Simulation summary

Compound & Symmetry & Case & Functional & Result \\
\hline
VSiGe & P3112 & - & RPA@r2SCAN & formation energy referenced to the P6422 phases of VSi$_{2}$ and VGe$_{2}$ 28.42 meV per atom \\
Ba2NiF6 & P-3m1 & (10-10) surface, 9.9 Å film & LDA+U & highest spin moment of any atom 1.745 Bohr magnetons \\